[r2SCAN+rVV10] hydroxylated α-cristobalite SiO2(101) (single silanols, 4.9 OH/nm²), band of the bend of CH bonded to two C and Ir (the 2nd highest in wavenumber of 8 such; 2 modes per cell) at the reacting site after the step O-H* + Ir(EtCp)(cod) → O-Ir(cod)* + EtCpH (cod = 1,5-cyclooctadiene), cell area 1.6 nm² (remark: not checked against measurements; the product may have lower forms): infrared intensity (per cell, field normal to the surface) = 0.0 km/mol
[r2SCAN+rVV10] otherwise clean Si(001)-2×1, with its top layer of Ge, band of the Si-H stretch of SiH bonded to two Ge and Si (one mode per cell) at the reacting site after the step SiH2* → SiH* + H* (bridging neighbouring atoms of two dimers in one row (Ge and Ge)), 2.4 nm² cell (remark: not checked against measurements; the product may have lower forms): infrared intensity (per cell, field normal to the surface) = 2.1 km/mol